First-principles data

Formula  Space group  System  Theory  Result
Hf2PdSi2  P4/mbm, tetragonal  -  rev-vdW-DF2  density of states within about 0.2 eV of the Fermi level 0.358 states/eV per atom
K3AuSn4  Pmmn  -  r2SCAN  computed band gap 0.67 eV
BaCu2O3  Cmmm, orthorhombic  +1% biaxial strain in the (001) plane  PBEsol  volume 15.0 Å³/atom
Fe6Cu3PdRu2  P4/mmm, tetragonal  -  r2SCAN  density of states within about 0.4 eV of the Fermi level 0.778 states/eV per atom; spin polarisation near the Fermi level -34.68 %; largest spin moment on one atom 3.143 μB
C4H21NO6  P21/m, monoclinic  at 0.5 GPa  r2SCAN+D4  mean electron effective mass 0.86 m_e
Fe6CGe2  P-62m, hexagonal  -  PBEsol  density 8.462 g/cm³; mean distance to the nearest neighbour 2.232 Å; lattice constant a 6.218 Å; lattice constant c 2.886 Å; mean distance from the C site to its 9 nearest neighbours 2.148 Å
In2Al6As6BiSb  Cm, monoclinic  -  HSE06  computed band gap 0.77 eV
PbHfSe3  Pm-3m, cubic  -  r2SCAN  volume 27.6 Å³/atom